Computed values

Crystal	Space group	Case	Functional	Displacement of Sr from the lattice site [Å]
zinc-blende InP	F-43m	Sr on In's site, charge -1	DFT (r2SCAN)	0.01